We ran PBEsol on hexagonal IrB [P-6m2] and found that its net magnetic moment is 0.00 μB/atom.

When the (201) surface of PdSbTe [P213] is calculated with RPBE, the surface energy is 0.40 J/m2.

We ran r2SCAN on the cubic Ti6AlSb (201) surface [Pm-3] and found that its surface energy is 1.74 J/m2.

We ran r2SCAN on orthorhombic BaNb2O6 [Pbam] and found that its depth of the self-trapped electron's level is 0.98 eV, its electron self-trapping energy is 0.20 eV and its depth of the level of an electron self-trapped on Nb is 0.98 eV.

When the (111) surface of Zn17CrW18N36 [C2/m] is calculated with r2SCAN (remark: perhaps lowered by a distortion), the surface energy is 2.07 J/m2.

We ran r2SCAN on orthorhombic CsCu5S3 and found that its density is 5.39 g/cm³, its energy above competing phases is 11 meV/atom and its cohesive energy is 3.70 eV/atom.

When monoclinic Cd2TeO5 [P21/c] is calculated with r2SCAN, the volume is 12.8 Å³/atom.

When the (11-20) surface of Y3Co8Sn4 [P63mc] (slab: large) is calculated with RPBE, the adsorption energy of O by RPBE is -2.201 eV.